Calculations on a BaCO3(101) [Pnma]/GaN(11-20) [P63mc] heterostructure, fit 2 with r2SCAN+rVV10 with HSE06 band edges yield a valence band offset (BaCO3 relative to GaN) of -1.64 eV and a conduction band offset (BaCO3 relative to GaN) of 1.43 eV.
Calculations on P4/nmm HfSiS(001) on F-43m ScPtSb(110) with r2SCAN+rVV10 yield a smallest cross-interface atomic separation of 2.50 Å and an interface dipole potential step ΔV of 0.580 eV.
With r2SCAN with HSE06 band edges, we obtain for an Ag/Cd2SeTe(110) Schottky contact (remark: this method failed a lab check: a barrier's change between two contacts on one III–V crystal; this method failed a lab check: a barrier's change between two nitrides or other such compounds on Si or Ge) a Schottky barrier to the conduction band of 0.0871 eV and a Schottky barrier to the valence band of 1.01 eV.
With r2SCAN+rVV10, we obtain for HoS(100) [Fm-3m]/Si3Ge(110) [P-4m2] [diamond structure (100)] a smallest cross-interface atomic separation of 2.73 Å and an interface dipole potential step ΔV of -2.49 eV.
With r2SCAN+rVV10, we obtain for TmIn3(110) [Pm-3m]/CaHBr(001) [P4/nmm] a smallest cross-interface atomic separation of 2.94 Å and an interface dipole potential step ΔV of 0.555 eV.
With HSE06 with r2SCAN's spin-orbit shift, we obtain for 1L-SrFI/1L-MoxW1−xS2 (x = 0.5) a theoretical bandgap of Mo0.5W0.5S2 of 2.05 eV and a theoretical bandgap of SrFI of 5.42 eV.
With r2SCAN+rVV10 with HSE06 band edges, we obtain for P-1 In4Sn3O12(001) on Fm-3m Na2S(111) a valence band offset (In4Sn3O12 relative to Na2S) of -2.58 eV and a conduction band offset (In4Sn3O12 relative to Na2S) of -3.39 eV.
Calculations on I4/mmm In(110) on Pmc21 AlGaN2(100) [wurtzite (11-20)] with r2SCAN+rVV10 (remark: this method failed a lab check: work of separation) yield a work of interfacial separation of 1.25 J/m^2.